DFT results

Nb4V2C3 (P31m), (10-10) surface, 9.1 Å film by MACE-MPA-0 (machine-learned potential) → surface energy γ 2.76 J/m²
NbVC (C2/m), (010) surface, 4.5 Å film by DFT-HSE06 (remark: doubtful: it includes the strain energy of another functional's geometry) → surface energy γ 3.06 J/m²
η2-AlCu (C2/m) by DFT-PBEsol → DOS within ~0.4 eV of EF 0.209 states/eV per atom
Ag2CdSnSe4 (Pm), Cl substituting for Se (site 1 of 4), 12.5% Cl by DFT-HSE06 → calculated HOMO-LUMO gap 0.000 eV
trigonal Zn₃MgSSe₃(11-20) surface (P3m1, No. 156), film 6.0 angstroms in thickness by HSEsol → calculated minimum direct energy gap 3.424 eV
monoclinic Al₂Ga₃InN₆(100) surface (C2, No. 5), film 9.6 angstroms in thickness by DFT-r2SCAN → valence band maximum below the vacuum level 5.89 eV
Sr5As3H (P63/mcm), P substituting for As, 1 in 12 by DFT-PBEsol → ΔE_sub 0.15 eV
monoclinic AlScN₂ (P2/m, No. 10), neutral V_N (site 2 of 4), 48-atom host supercell by DFT-HSE06 (remark: doubtful) → calculated widest gap in the density of states around EF 1.113 eV